First-principles data

Formula	Space group	Case	Theory	Remark	Result
tetragonal AgGa$_{2}$LiTe$_{4}$	I$\bar{4}$	manganese at the silver position ($\mathrm{Mn_{Ag}}$), 1 in 4	DFT (PBEsol)	-	substitutional energy 1.13 eV
Janus SSeSn	P3m1	nanosheet, 3 layers	PBE0@PBE	-	calculated E$_{g}$ (direct) 2.431 eV
B20 CoGe	P213	Fe substituting for Co, 1 in 16	DFT (PBE)	doubtful: the moment doesn't fit the electron count, so bands are partly filled on this k-mesh	total spin magnetic moment of the cell 1.96 μB; maximum spin magnetic moment on a single atom 1.127 μB
rhombohedral BiSbTe$_{3}$	R3m	nanosheet, 2 layers	PBE+D3(BJ)	doubtful	electron affinity (EA) 4.30 eV
monoclinic ordered YSc$_{0.5}$Al$_{1.5}$N$_{3}$	C2/m	-	r2SCAN+rVV10	-	calculated E$_{gap}$ 1.13 eV
AlNbO4	Cmc21	-	MACE-MPA-0 (machine-learned potential)	-	ΔE$_{f}$ -2.74 eV atom⁻¹
monoclinic BiSb$_{3}$Se$_{2}$Te$_{4}$	Cm	nanosheet, 1 layer	DFT-LDA	doubtful	hole eff. mass (directional harmonic avg.) 0.221 m_0
scheelite-type AgO$_{4}$Re	-	(001) surface plane, 5.7 Å film	HSE06@PBE	-	calculated E$_{g}$ (direct) 3.886 eV
quartz-type GeO$_{2}$	-	(0001) surface plane, 11.4 Å film	HSEsol	-	electron affinity (EA) 4.22 eV
hexagonal ordered FeSn$_{0.5}$Si$_{0.5}$	P$\bar{6}$m2	-	DFT-LDA	-	near-Fermi-level density of states (DOS, window half-width ≈ 0.4 eV) 0.944 states/eV per atom; degree of spin polarisation around E$_{F}$ -52.96 %; maximum spin magnetic moment on a single atom 1.270 μB
Sb2STe2	R3m	-	PBE+D3(BJ)	-	Hill-averaged shear modulus G$_{H}$ 25.28 GPa; Young's modulus (Voigt–Reuss–Hill average) 63.04 GPa; elastic stiffness constant C$_{11}$ 85.47 GPa; elastic stiffness constant C$_{12}$ 26.43 GPa
tetragonal Cu$_{2}$Si$_{2}$Th	I4/mmm	(100) surface plane, 6.1 Å film	PET-MAD-S 1.6 (machine-learned potential)	-	surface energy 1.70 J/m2
4H-Ag	P63/mmc	(0001) surface, 4.7 Å film	DFT (PBE)	doubtful	near-Fermi-level density of states (DOS, window half-width ≈ 0.2 eV) 0.286 states/eV per atom
rhombohedral Al$_{2}$CS	R3m	-	DFT-LDA	-	calculated E$_{gap}$ 0.85 eV
NbSnS4	C2/m	-	optB88-vdW	-	near-Fermi-level density of states (DOS, window half-width ≈ 0.2 eV) 0.404 states/eV per atom
rhombohedral ordered MgSn$_{0.5}$Ge$_{0.5}$O$_{3}$	R3	antimony at the tin position ($\mathrm{Sb_{Sn}}$), 1 in 4	DFT (PBE)	-	unit-cell edge length a 5.205 angstrom; c 14.02 angstrom; mean dopant–neighbour distance over the 6 closest atoms 2.150 angstrom; per-atom volume change ΔV/V$_{0}$ 0.777 %